First-principles data

We ran HSE06-D3(BJ)//r²SCAN+rVV10 on the reaction Ta-O-H* + GaMe3 → Ta-O-GaMe2* + CH4 (next cycle's ligand exchange; following O-H* + TaCl5 → O-TaCl4* + HCl and then O-TaCl4* + H2O → O-TaCl3(OH)* + HCl and then O-TaCl3(OH)* + H2O → O-TaCl2(OH)2* + HCl and then O-TaCl2(OH)2* + H2O → O-TaCl(OH)3* + HCl and then O-TaCl(OH)3* + H2O → O-Ta(OH)4* + HCl; the grafted Ta is bonded to one O and one OH of the surface) on OH-terminated α-cristobalite SiO2(101) with 4.9 OH nm⁻² as single silanols (in-plane supercell area of 1.63 nm²) (remark: r2SCAN+rVV10 missed its lab check on barriers; other bonds change too) and found that its ΔE‡ relative to the adsorbed reactants is 0.77 eV, its relative energy of the TS (separated reactants = 0) is -0.21 eV and its reverse activation energy relative to the adsorbed products is 1.68 eV. When the reaction N-H* + SiMe2(OMe)2 → N-SiMe2(OMe)* + MeOH (first ligand exchange) on β-Si3N4(0001) with 6.0 NH2 and 6.0 NH per nm² (1.50 nm² cell) is calculated with rev-vdW-DF2//r²SCAN+rVV10 (remark: r2SCAN+rVV10 missed its lab check on barriers; a higher saddle may lie on the way), the ΔE‡ relative to the adsorbed reactants is 1.11 eV, the relative energy of the TS (separated reactants = 0) is 0.58 eV, the reverse activation energy relative to the adsorbed products is 0.87 eV and the overall barrier for reaction and desorption, taken as the largest uphill energy difference from any earlier to any later state is 1.11 eV. We ran HSE06-D3(BJ)//r²SCAN+rVV10 with a ωB97M-V cluster correction on the etch step (*Ge)GeH2F + HCl(g) → *GeH + GeH2ClF(g) (HCl breaking the last Ge-Ge back bond) on H/Ge(111) at a coverage of one H on every top-layer Ge atom (simulation cell of 1.25 nm²) (remark: r2SCAN+rVV10 missed its lab check on barriers) and found that its reaction barrier measured from the adsorbed initial state is 1.68 eV, its relative TS energy (separated reactants = 0) is 1.37 eV and its reverse activation energy relative to the adsorbed products is 1.71 eV.